Computed values

Zn2SnO4 (P4122), Na on Sn's site, in the growth that favours it most, with chemical potentials relative to the elements of -2.42 eV for Na and -3.41 eV for Sn by r²SCAN with HSE06 band edges (remark: an unsure finite-size correction; not checked against measurements) → formation energy with Fermi level at valence band top (charge -3) 10.52 eV
silanol-terminated alpha-cristobalite SiO₂ (101) surface, 4.9 OH nm⁻², all single silanols, etch step (*O)3Si(OH) + HF(g) + H2O(g) → (*O)3SiF + H2O(g) + H2O(g) (HF replacing OH, with H2O as the proton's relay), surface area of 1.63 nm² per cell by transition-state theory on HSE06-D3(BJ)//r²SCAN+rVV10 (remark: r2SCAN+rVV10 missed its lab check on barriers; a lower path may exist) → log10 of the rate constant of crossing the barrier in s⁻¹ (from the adsorbed state, 25 °C) -7.4, log10 of the rate constant of crossing the barrier in s⁻¹ (from the adsorbed state, 250 °C) 1.9, log10 of the rate constant of crossing the barrier in s⁻¹ (from the adsorbed state, 600 °C) 7.0
CHCHCHCHCHC* dissociation to CHCCHCHCHC* + H* on the RuAl(110) surface exposing both Al and Ru by r²SCAN+rVV10//rev-vdW-DF2 (remark: not checked against measurements; the slab's lower magnetic state isn't used) → reaction energy (each species adsorbed separately) -0.60 eV
bare β-Ga2O3(010), surface O atom (bonded to 2 Ga, and to Mo of the adsorbate; 0.2 Å above the adsorbate-free surface's top heavy atom) beside reacted MoO2Cl2 (split into ClMoO2 (on Ga and O) and Cl (on Ga)), coverage 0.73 per nm² by r²SCAN on r²SCAN+rVV10 geometries (remark: the surface is metastable, as it has a lower form; other products may be lower) → Bader charge of O (ground state) -1.22 e, Bader charge of O (with the core hole, counting its charge) -0.77 e